Computed values

Formula	Symmetry	Method	Result
ordered CoGa$_{0.25}$Al$_{0.75}$	Pmmm	r2SCAN	bulk modulus 175 GPa
NiAs-type titanium monoantimonide	-	r2SCAN	mean Bader basin volume (Ti) 12.0 Å³; mean Bader basin volume (Sb) 32.1 Å³
AgInGeO$_{4}$	I$\bar{4}$	HSE06	calculated band gap 2.26 eV
RbZn$_{4}$AsP$_{2}$	P4/mmm	r2SCAN shifted to the HSE06 gap	calculated onset above band gap 1.18 eV; onset of direct absorption at 10 per μm 2.79 eV; direct absorption at 589 nm 0.54 per μm; efficiency of an ideal solar cell 0.5 μm thick by direct absorption 14.7 %
Cu$_{3}$Ni$_{4}$NbO$_{12}$	Im$\bar{3}$	r2SCAN+U	calculated band gap 0.00 eV
Tl$_{2}$YPuO$_{6}$	Fm$\bar{3}$m	r2SCAN shifted to the HSE06 gap	refractive index at long wavelengths 2.47; electronic permittivity 6.10; refractive index at 589 nm 2.74; onset of direct absorption at 1 per μm 1.95 eV; calculated onset above band gap 0.24 eV; onset of direct absorption at 10 per μm 2.84 eV
RbW$_{2}$MoO$_{8}$	P$\bar{3}$m1	r2SCAN+U	mean electron effective mass 2.10 electron masses
PmCuPBr	R$\bar{3}$m	r2SCAN+rVV10 shifted to the HSE06 gap	refractive index at 589 nm (across c) 3.50; refractive index at 589 nm (along c) 3.64